DFT results

A neutral Cd vacancy (site 3 of 3) in Cd3Ga2GeO8 (space group Cm) (28-atom cell, from the pure elements) was studied in r2SCAN+rVV10, where its E_f equals 5.77 eV.
Within HSE06, germania (GeO2) (space group Pna21) is found to have a formation energy from the elements of -1.68 eV per atom. In experiments on GeO2 (quartz type, P3121), the formation enthalpy is -131.7 kcal/mol.
C6NbSi3Ti2 (space group P3m1) was studied in r2SCAN+SOC, where its density of states within about 0.4 eV of the Fermi energy equals 0.249 states/eV per atom.
Within PBEsol, the (100) surface of PbO (space group P212121) (7.9 Å film) is found to have a surface energy γ of 0.38 J/m².
The (001) surface plane of UTcC2 (uranium technetium carbide) (space group Pnma) (film thickness 5.5 Å) was studied in r2SCAN+SOC, where its work function Φ equals 4.82 eV.
The (110) surface of TiNb (space group Pm-3m) (18.2 Å film) was studied in LDA, where its work function Φ equals 4.17 eV.
MgCr5Te8 (space group F-43m) was studied in PBEsol+DMFT, where its largest persistent d-electron local moment in the paramagnet equals 4.455 μ_B and its instantaneous d-shell moment (maximum over sites) equals 4.526 μ_B.
Within rev-vdW-DF2, a 2D sheet of LiYI4 (lithium yttrium iodide) (space group P2/m) (1-layer-thick film) is found to have a calculated lowest direct bandgap of 2.246 eV.
Within r²SCAN, BaMgCu2 intermetallic (space group R-3m) is found to have an a of 4.539 angstrom and a c-axis lattice parameter of 16.71 angstrom.
Within WC, D022 NbAl3 (space group I4/mmm) is found to have a density of states within about 0.4 eV of the Fermi energy of 0.181 states/eV per atom.
PrNiGe2 (praseodymium nickel germanide) (space group Cmcm) was studied in PET-OMat-S (machine-learned potential), where its V/N equals 19.0 Å³ per atom.
A 2D sheet of W2Mo3Se10 (tungsten molybdenum selenide) (space group Cm) (1-layer-thick film) was studied in rVV10, where its cleaving energy equals 0.46 J/m².
Within r²SCAN, a neutral O_{i} center in scheelite-type yttrium orthovanadate (24-atom supercell, referenced to the pure elements) is found to have an E_f of 1.88 eV.
Within PBEsol, the (101) GeMn2Se4 surface (space group I-42m) (film thickness 5.1 Å) (remark: not the ground state) is found to have an E_vac − E_VBM of 5.09 eV.
Within HSE06+D3, InGaS2 (space group Cm) is found to have a mean interlayer spacing ⟨d⟩ of 4.729 angstrom.
Within HISS, the (100) surface of CuBiS2 (space group Fdd2) (7.6 Å film) is found to have a calculated lowest direct bandgap of 1.979 eV. Experiment gives bulk CuBiS2 (Pnma) a band gap of 1.65 eV.